DFT results

| compound | space group | theory | modulus of rigidity (G) [GPa] | E-modulus [GPa] |
|---|---|---|---|---|
| rhombohedral NaLaSe2 | R-3m, #166 | DFT (r2SCAN) | 22.1 | 55 |
| YScGe2 | Amm2 | DFT (r2SCAN) | 60 | 147 |